## Zr2Ni7 (001) surface (C2/m), 11.9 Å film
EAM (force field) results
surface energy: 2.02 J/m²

## SrCa2Pd2 (100) surface (P4/mbm), 15.8 Å film
HSE06 results
remark: doubtful: it includes the strain energy of another functional's geometry
surface energy: 0.63 J/m²

## YCuS2 (11-20) surface (P3m1), 7.7 Å film
PBEsol results
surface energy: 0.74 J/m²

## Sc4ZrAg (P4/mmm), (101) surface, 9.3 Å film
LDA results
remark: doubtful: it includes the strain energy of another functional's geometry
surface energy: 1.57 J/m²

## SrY2S3 (11-20) surface (P-3m1), 7.9 Å film
PBEsol results
surface energy: 1.10 J/m²

## Pd2In3 (11-20) surface (P-3m1), 4.5 Å film
MACE-MPA-0 (machine-learned potential) results
surface energy: 0.71 J/m²

## GaAl4P4As (Cm), (010) surface, 5.8 Å film
r²SCAN+D4 results
remark: doubtful: it includes the strain energy of another functional's geometry
surface energy: 1.15 J/m²

## Hf2NiGe2 (010) surface (C2/m), 3.9 Å film
LDA results
remark: doubtful: it includes the strain energy of another functional's geometry
surface energy: 2.29 J/m²

## Ta3Cu2Al3 (11-20) surface (P3m1), 8.7 Å film
r2SCAN results
surface energy: 1.78 J/m²

## Sr2In3 (100) surface (Fdd2), 5.6 Å film
r2SCAN results
surface energy: 0.66 J/m²

## Ni3Fe (0001) surface (P6_3/mmc), 8.0 Å film
HSE06 results
remark: doubtful: it includes the strain energy of another functional's geometry
surface energy: 1.78 J/m²

## HfZr2Ag (110) surface (P4/mmm), 11.1 Å film
HSE06 results
remark: doubtful: it includes the strain energy of another functional's geometry
surface energy: 1.73 J/m²

## Na2InGaSe4 (100) surface (I-4), 16.8 Å film
PBEsol results
surface energy: 0.41 J/m²

## Fe2NiGa (F-43m), (110) surface, 4.0 Å film
SevenNet-0 (machine-learned potential) results
surface energy: 1.70 J/m²

## TiV2Cr (110) surface (P4/mmm), 4.1 Å film
HSE06 results
remark: doubtful: it includes the strain energy of another functional's geometry
surface energy: 2.37 J/m²

## K5LiSb2 (10-10) surface (R-3m), 8.6 Å film
SG4 results
remark: doubtful: it includes the strain energy of another functional's geometry
surface energy: 0.34 J/m²